Simulation summary

PBEsol gives Bi_In in barium indium oxide (Ba4In2O) (I4_1/amd, #141) (1 in 8) a substitution energy of -0.83 eV.
HSE06 predicts that La2Ti13Se12 (P1) (close pair) (remark: doubtful: it includes the strain energy of another functional's geometry) has an interaction energy of the pair (negative for attraction) of 0.938 eV.
HSE06 predicts that the (1 1 0) facet of NiAl5 intermetallic (P4/mmm, #123) (7.9 Å film) has a computed band gap of 0.00 eV.
LDA predicts that Y_Hf in hafnium trisulfide (HfS3) (P2_1/m, #11) (1 in 8) (remark: doubtful: it includes the strain energy of another functional's geometry) has a substitution energy of 0.54 eV.
r²SCAN gives Ti_Ta in 1T-tantalum disulfide (1 in 9) (remark: doubtful: it includes the strain energy of another functional's geometry) a substitution energy of -1.14 eV.
r²SCAN+D3(BJ) predicts that the (1 1 0) facet of CrB-type YGe (Cmcm, #63) (3.9 Å film) has a work function of 2.60 eV.
SCAN+rVV10 predicts that Ta8BP3 (P422, #89) has a density of states within about 0.4 eV of the Fermi level of 0.496 states/eV per atom.
MACE-MPA-0 (machine-learned potential) gives NdAlSiGe (P3m1) a transverse speed of sound in a polycrystal of 2.365 km/s and an elastic Debye temperature of 283.6 K.
r²SCAN gives ordered Mg0.25Cd0.75Te (Pm-3m, #221) a formation energy of -0.53 eV per atom.
r²SCAN predicts that Ge7SSe3Te3 (Cm, #8) has a lattice constant a of 7.689 Å, a lattice constant b of 4.028 Å and a lattice constant c of 23.20 Å.
HSE06 predicts that the (1 1 0) facet of TiAuZn2 intermetallic (F-43m, #216) (4.4 Å film) (remark: doubtful: it includes the strain energy of another functional's geometry) has a surface energy of 1.22 J/m².
r²SCAN gives Ru_Sr (4-fold site) in strontium hafnate (SrHfO3) (Cmcm, #63) (1 in 8) a substitution energy of 7.94 eV.
r²SCAN predicts that Na_K in KHClI (Pm, #6) (1 in 8) has a lattice constant a of 4.799 Å, a lattice constant b of 4.602 Å, a lattice constant c of 6.667 Å, a mean distance from the doped site to its 6 nearest neighbours of 3.249 Å and a change in volume per atom of -2.558 %.
HSE06 predicts that Ti substituting for Zr (9-fold site) in Zr3Ga5 (Cmcm) (1 in 12) has a substitution energy of 0.57 eV.
r²SCAN+SOC predicts that neutral V_Te (site 1 of 4) in titanium molybdenum telluride (TiMo3Te8) (P-6m2, #187) (36-atom cell, from the pure elements) (remark: doubtful: it includes the strain energy of another functional's geometry) has a formation energy of 2.17 eV.
rSCAN predicts that In_Sn (next to 6 S) in Hf2Sn2S7Se (P3m1, #156) (1 in 6) (remark: doubtful: the moment doesn't fit the electron count, so bands are partly filled on this k-mesh) has a net spin moment of the cell of 0.750 μB and a largest spin moment on one atom of 0.096 μB.